Simulation summary

With DFT-PBEsol, we obtain for MgAl7 [P-6m2] (remark: doubtful) a mixing enthalpy (reference states: Mg and Al, both in space group P63/mmc) of 5.748 meV/atom.
Calculations on Mg5Al3 [Amm2] with DFT-PBE (remark: doubtful) yield a mixing enthalpy (reference states: Mg and Al, both in space group P63/mmc) of 5.590 meV/atom.